DFT results

P in place of Ti at the (131) twin boundary in C54-phase TiSi2, 1.37 solute atoms per nm², with a the shortest axis and c the longest
functional: PBEsol
remark: not checked against measurements
segregation energy relative to the equivalent site in bulk TiSi2 (negative if bound), most stable site: -1.24 eV